When Cs3KRb2S6 (Imm2, no. 44) is calculated with optB88-vdW (remark: doubtful: it includes the strain energy of another functional's geometry), the ΔH_mix relative to CsRbS2 (Imm2) and CsKS2 (Imm2) is -0.307 meV per atom.